First-principles data

Pd2Pt3Ag4 in Fmm2 / MACE-MPA-0 (machine-learned potential) / volume 16.4 Å³ per atom
MgHgO2 in R-3m / LAK / calculated smallest direct gap 2.785 eV
WRu2Zn in Fm-3m, external pressure of 10 GPa / DFT (r2SCAN) (remark: without LO-TO splitting) / highest zone-center phonon frequency 264 cm⁻¹
ordered LaP0.5Sb0.5 in P4/mmm, lattice fixed to that of La2AsSb / hybrid DFT (HSE06) (remark: without LO-TO splitting) / highest zone-center phonon frequency 155 cm⁻¹